DFT results

Co-Ni compound Co4Ni5 (I4/mmm, #139), (100)-oriented surface, 11.0 Å thin film
functional: DFT (LDA)
remark: doubtful: it includes the strain energy of another functional's geometry
surface formation energy: 3.33 J/m^2

Sr-Mg-Au compound SrMg2Au (Cmcm, #63), (110)-oriented surface, 16.4 Å thin film
functional: DFT (r2SCAN)
surface formation energy: 0.82 J/m^2

zirconium titanium oxide (Zr3TiO8) (Cmmm, #65), (100)-oriented surface, 10.1 Å thin film
functional: DFT (PBEsol)
surface formation energy: 1.04 J/m^2

gallium aluminum nitride (GaAlN2) (Pna2_1, #33), (100)-oriented surface, 8.2 Å thin film
functional: LAK
remark: doubtful: it includes the strain energy of another functional's geometry
surface formation energy: 2.12 J/m^2

Cd2S3SeZn2 (R3m, #160), (11-20)-oriented surface, 8.0 Å thin film
functional: r²SCAN+D4
surface formation energy: 0.52 J/m^2

Ti-Ta-Al compound TiTaAl (P6_3/mmc, #194), (10-10)-oriented surface, 3.9 Å thin film
functional: hybrid DFT (HSE06)
remark: doubtful: it includes the strain energy of another functional's geometry
surface formation energy: 2.56 J/m^2

BaSnNb2O8 (C2/m), (100) surface, 9.0 Å film
functional: hybrid DFT (HSE06)
surface formation energy: 1.68 J/m^2

Sc-Ru-Co compound Sc2RuCo (P4/mmm, #123), (110)-oriented surface, 11.1 Å thin film
functional: HISS
remark: doubtful: it includes the strain energy of another functional's geometry
surface formation energy: 2.26 J/m^2